First-principles data

orthorhombic LaScAl2O6 in No. 44 by MACE-MPA-0 (machine-learned potential) (remark: without LO-TO splitting) -> maximum zone-center phonon frequency (no LO-TO splitting) 726 cm-1
orthorhombic W5Mo in No. 65 by MACE-MPA-0 (machine-learned potential) -> cell volume per atom 16 Å³ per atom
ordered ZrSe1.5S0.5, freestanding sheet, in-plane strain: -1.5%, biaxial by GGA-PBE -> computed Eg^dir 0.311 eV
trigonal TiPd3Al2 in No. 164 by GGA-PBE (remark: doubtful: it includes the strain energy of another functional's geometry) -> heat of formation -0.8 eV/atom
tetragonal ordered Si2.5Ge1.5C in No. 119, ε_biax = +3% in the (001) plane by r²SCAN -> density of states within about 0.2 eV of the Fermi energy 0.066 states/eV per atom
orthorhombic LaTaCoAu in No. 38 by GGA-PBEsol -> heat of formation 0.0 eV/atom
tetragonal ordered Ba0.5Sr0.5F2 in No. 129 by WC (remark: doubtful) -> harmonic average of the effective mass of holes over crystal directions 3.500 m_e
orthorhombic Ga4NAs3 in No. 65, pressure: 8 GPa by LDA -> cell volume per atom 15 Å³ per atom
tetragonal ordered HfSn0.5Si0.25Ge0.25O4 in No. 115, ε_[100] = -3%, uniaxial by GGA-PBEsol (remark: doubtful: the cells may differ in a second way, such as a distortion that only some of them made, so their differences needn't come from the stated change) -> cell volume per atom 12 Å³ per atom
SnS, freestanding sheet, uniaxial strain of +0.8% parallel to the shortest primitive vector by HSE -> CBM depth below vacuum 2.9 eV
rhombohedral ordered Hg3Sb1.5As0.5 in No. 166 by r²SCAN -> D_calc 8.983 g/cm^3, average nearest-neighbor distance 2.827 Å, lattice parameter along the a axis 9.234 Å, c-axis lattice parameter 12.35 Å, average distance from the Hg site to its 8 nearest neighbors 3.153 Å
monoclinic Na3Cu5O4 in No. 8, ε_biax = -0.8% in the (001) plane by GGA-PBE -> computed Eg 0.8 eV